{"compound": "BaF2", "space_group": "Fm-3m", "system": "fluorite structure, (111)[11-2] shear, other stress components relaxed", "method": "r2SCAN meta-GGA", "remark": "past the first instability in r2SCAN", "minimum F–F distance at maximum stress among atoms that are neighbors in the unstrained crystal [Å]": 2.52, "max. F-F interatomic distance at max. stress (zero-strain neighbor list) [Å]": 3.44, "shortest Ba–F bond length at peak stress among bonds present in the unstrained crystal [Å]": 2.58, "longest Ba-F distance at maximum stress among pairs that are neighbours in the undeformed lattice [Å]": 2.93}